DFT results

Calculations on an O vacancy close to the interface of polar 4H-SiC surfaces with nitrided SiO₂ (nitrided SiO₂/4H-SiC(000-1) interface 2 (C face), 5.4 Å into the a-SiO₂, site coordinated by 2 Si) with TASK (remark: one site in one model; one charge is only metastable; a lower state of another sort isn't counted; the same calculation in HSE06 missed its lab check) yield a trap energy E_T − E_V for the +1/0 transition, with E_V of 4H-SiC of -0.14 eV.